DFT results

crystal; space group; theory; electron mass 12° off the ab-plane normal [m_e]; electron effective mass me* at 12° from a [m_e]; me* along b [m_e]
Ca6ON2F3; C2/m; DFT (r2SCAN); 0.75; 1.4; 1.7